A surface O atom (bonded to 3 Al, and to Hf of the adsorbate; 0.2 Å below the adsorbate-free surface's top heavy atom; one of 2 alike) beside the adsorbed product of the step HfCl4 → HfCl3* + Cl* on bare α-Al2O3(0001) (coverage 0.73 per nm²) was studied in r²SCAN ΔSCF on r²SCAN+rVV10 geometries (remark: its lab check passed, but had no case like this; the product may have lower forms), where its O 1s core-level binding energy (CLBE, from the surface's pre-adsorption vacuum level, aligned to one measured peak) equals 536.13 eV, its EB(O 1s) − EB(substrate O 1s) equals 0.79 eV, its O 1s core-level shift excluding final-state screening, relative to the same line of the substrate equals 0.76 eV and its O 1s XPS shift due to final-state effects, measured from the substrate's own peak equals 0.03 eV. interstitial H in a non-crystalline In-Ga-Zn mixed oxide (In:Ga:Zn = 2:1:2 by moles of metal) (161-atom sample no. 1) was studied in r²SCAN + transition-state theory (remark: a learned potential made the glass; not checked against measurements), where its DH/DD at 100 °C equals 3.5, its DH/DD at 200 °C equals 2.5, its DH/DD at 300 °C equals 2.0 and its DH/DD at 400 °C equals 1.8. Within DFT (r2SCAN), the 30° Shockley partial dislocation on the basal plane in GaN (P63mc) (Burgers vector 1/3⟨1-100⟩, line along ⟨11-20⟩, glide plane (0001), core structure: Ga core: glide set, with its core atoms paired along the line; N core: glide set, unreconstructed, dipole array with cores 15 Å apart) (remark: not checked against measurements) is found to have a prelogarithmic energy factor of 0.198 eV/Å and an average excess volume per unit length of the Ga-core and N-core dislocations of 1.3 Å³/Å. The reaction Ru(tmm)(CO)3 → Ru(tmm)(CO)2* + CO (Ru(tmm)(CO)3 = tricarbonyl(trimethylenemethane)ruthenium) on 4H-SiC(0001), with one OH on each top Si atom (0.98 nm² cell) was studied in r²SCAN+rVV10 (remark: not checked against measurements; on the hexagonally stacked one of this polytype's two terraces), where its ΔE, separated reactants → separated products equals 1.14 eV. Within DD-r²SCAN, a palladium substitutional on zinc in OZn (net spin 2 μB at charge +2 and 3 μB at charge +1) (remark: a lower electronic state was found; one vibration describes it poorly; such barriers missed their lab check, and real ones can be far lower) is found to have a classical electron-capture energy barrier from the crossing of the configuration-coordinate curves, initial charge +2 of 0.75 eV and a classical thermal barrier for hole capture from the 1D configuration-coordinate model, starting charge state +1 of 0.57 eV. Within DFT (r2SCAN), the symmetric tilt boundary on the (22-41) plane of hcp rhenium, rotation axis [1-100] (remark: this method missed its lab check; a lower structure may exist) is found to have a grain-boundary energy γGB of 1.656 J/m² and a ΔV/A of 0.21 angstrom. a free-standing (101) film of 8 cation layers cut from polar orthorhombic (Pca21) ZrO2 (polar axis c, with 1 × (F⁻ added on the positive face and H⁺ added on the negative face) per 37 Å² cell) was studied in r²SCAN+rVV10 (remark: not checked against measurements), where its effective CN in cation plane 7, counted from the surface toward which the polarization points equals 6.4 and its effective CN in cation plane 8, counted from the surface toward which the polarization points equals 5.0. the surface reaction AlCl4* → AlCl3* + Cl* on the Al-terminated γ-TiAl(110) surface was studied in harmonic transition-state theory on optB88-vdW//rev-vdW-DF2 (remark: the same calculation in rev-vdW-DF2 missed its lab check on barriers), where its 200 °C forward rate constant, log10(k/s⁻¹) equals 12.2, its 300 °C forward rate constant, log10(k/s⁻¹) equals 12.2, its 400 °C forward rate constant, log10(k/s⁻¹) equals 12.3 and its log10 of the reverse rate coefficient in s⁻¹ per surface site at 300 °C, for unit coverages of the reacting species equals 9.3. Within ωB97X-D3(BJ), gaseous SiBr2 (name: dibromosilylene) is found to have a silicon–bromine distance (centre to ligand) of 2.234 angstrom and a ∠Br–Si–Br of 101 °. Within r²SCAN+rVV10, Be and Ti co-doped wurtzite GaN (4.17% and 4.17% of cation sites, respectively) (stress-free, one quasi-random Ga44Be2Ti2N48 cell) is found to have a ρ of 5.955 g/cc, an effective polar phonon frequency normal to the c axis of 555 1/cm and an effective polar phonon frequency for E ∥ c of 529 1/cm. Within RPBE//r²SCAN+rVV10, the reaction Cl* + H* → HCl(g) (recombinative desorption) at the two atoms of one dimer (Si-Cl and Si-H) on otherwise H-covered Si0.25Ge0.75(001)-2×1 (2.51 nm² cell) (remark: r2SCAN+rVV10 missed its lab check on barriers; one random arrangement of the alloy) is found to have an Ea of 2.38 eV, a reverse activation barrier measured from the adsorbed final state of 0.00 eV and a ΔE‡_overall, largest rise from any state to a subsequent one, desorption step included of 2.42 eV. Within scalar-relativistic r²SCAN, the V + Rb system (two neutral atoms in free space) (lowest electronic state found, the interaction energy over the bare nuclei's repulsion) (remark: not checked against measurements) is found to have a screening function at an interatomic distance of 0.6 Å of 0.0408, a screening function at an interatomic distance of 0.7 Å of 0.0290 and a screening function at an interatomic distance of 0.8 Å of 0.0206. Within r²SCAN+rVV10, a free-standing (111) slab of polar orthorhombic (Pca21) Hf0.5Zr0.5O2 with 5 cation layers (polar axis c, Hf and Zr in alternate planes, 1×2 cell, with 3 × (OH⁻ added on the positive face and H⁺ added on the negative face) per 91 Å² cell) (remark: not checked against measurements) is found to have a fraction of the bulk polar displacement present at the slab centre, along the bulk polar direction of 126 %, a magnitude of the in-plane relative cation–anion displacement in the middle of the slab of 0.279 angstrom and a cation off-centering with respect to the anion sublattice in the middle of the film, toward the positive face of 0.237 angstrom. Within DFT (PBEsol), a cell of 16 MgO formula units in the NaCl structure with 1 Be substituting for Mg ((111) film at 0% biaxial strain, space group R3m, pseudocubic axes a ≤ b ≤ c) (remark: not checked against measurements) is found to have an a-axis length of 4.197 angstrom, a b-axis length of 4.197 angstrom, a c of 4.197 angstrom, a formula-unit volume of 18.48 Å^3 and a largest absolute difference between a cell angle and 90° of 0.2 °. Within PBE0-D3(BJ), the gas-phase reaction TeEt2 → TeEt + Et is found to have a reactant Te-C distance to the leaving group of 2.150 angstrom, a sum of Wiberg-Mayer bond orders to the leaving ligand of 0.97, a relaxed bond stiffness (inverse compliance) of the bond being cleaved of 205 N/m, a Q_Bader(L), L = leaving ligand, reactant geometry of -0.19 e and a bond snapping energy (electronic, unrelaxed fragments) of 274 kJ mol⁻¹. the gas-phase dissociative electron attachment e⁻ + RuMe3 → RuMe2 + CH3⁻ was studied in CCSD(T)//ωB97X-D3(BJ) (remark: not checked against measurements), where its Eth (thermochemical, 0 K) equals 2.44 eV. Ir-site Si at the [1-10] symmetric tilt Σ3 (111) grain boundary in CsCl-type IrAl (one solute atom per 0.62 nm²) was studied in RPBE (remark: not checked against measurements; the fracture surfaces are metastable), where its Rice-Wang change in cleavage work per impurity atom (negative when embrittling), impurity left in place on cleavage equals -1.56 eV. an Ga atom dissolved interstitially in amorphous Si3N4 (mean over cells' lowest sites) was studied in DFT (r2SCAN) (remark: not checked against measurements; a learned potential made the glass; the guest binds to a flaw of the glass in some cells), where its (3+/+) level relative to the valence band maximum equals 0.69 eV. dissociative attachment of a free electron to an isolated InO molecule to form In⁻ and O was studied in CCSD(T)//ωB97X-D3(BJ) (remark: not checked against measurements; an atom's spin-orbit lowering may be too small), where its Eth (thermochemical, 0 K) equals 2.99 eV. The reaction H* + H* → H2(g) (recombinative desorption) at two neighbouring rebonded atoms at a step's foot (Ge-H and Ge-H) on otherwise Cl-passivated Si(001)-2×1 surface with rebonded SB steps (4.73 nm² cell) was studied in HSE06-D3(BJ)//r²SCAN+rVV10 (remark: r2SCAN+rVV10 missed its lab check on barriers; a state with two lone dangling bonds may have a lower, spin-polarized form), where its Ea equals 1.68 eV, its reverse activation barrier measured from the adsorbed final state equals 0.03 eV and its ΔE‡_overall, largest rise from any state to a subsequent one, desorption step included equals 1.74 eV. The reaction Y-O-H* + Hf(NMe2)4 → Y-O-Hf(NMe2)3* + HNMe2 (next cycle's ligand exchange; following O-H* + YCp3 → O-Y(C5H5)2* + CpH and then O-Y(C5H5)2* + H2O → O-Y(C5H5)(OH)* + CpH and then O-Y(C5H5)(OH)* + H2O → O-Y(OH)2* + CpH; the grafted Y is bonded to three O and one OH of the surface) on OH-terminated α-cristobalite SiO2(101), 4.9 single SiOH/nm² (1.63 nm² cell) was studied in HSE06-D3(BJ)//r²SCAN+rVV10 (remark: r2SCAN+rVV10 missed its lab check on barriers; a barrierless path may exist; a lower path may exist; a surface group had already gained or lost an atom, unlike in the equation; the reference surface relaxed to a lower form; the starting fragment isn't quite the equation's), where its activation energy from the adsorbed state equals 0.25 eV, its ΔETS with reactants at infinite separation as reference equals -1.42 eV and its reverse activation barrier measured from the adsorbed final state equals 0.92 eV. An In atom (bonded to 7 O; 3.90 Å from the defect) at an O vacancy (charge 0; the missing O was bonded to 1 In and 3 Zn; nearest metals In at 1.5 Å, Zn at 1.5 Å, Zn at 2.4 Å, Zn at 2.9 Å and In at 3.5 Å) in In-Ga-Zn oxide (amorphous, 5:1:6 metal atomic ratio) was studied in DFT (r2SCAN) (remark: such values missed their lab check, which had only other elements; a learned potential made the glass; it may ionize in a larger cell), where its C_Q(¹¹⁵In) equals 176 MHz and its asymmetry parameter of the nuclear quadrupole interaction equals 0.84. Within DFT (r2SCAN), an extra Co atom in amorphous hydrogenated SiC (SiC:H) containing 42% H (charge +1, mean over cells' lowest sites) (remark: this method missed its lab check; the glass is a bond-switching model) is found to have a shortest interatomic distance from Co of 1.58 angstrom. (dimethylamino)dimethyl(3,3,3-trifluoropropyl)silane adsorbed on a-Si3N4 with 4.3 NH2/nm² and 4.3 NH/nm² (1.16 nm² cell) was studied in r²SCAN+rVV10 (remark: not checked against measurements; one patch of a glass that a learned potential made; the slab has a lower form), where its molecular adsorption energy (negative if bound) equals -0.90 eV.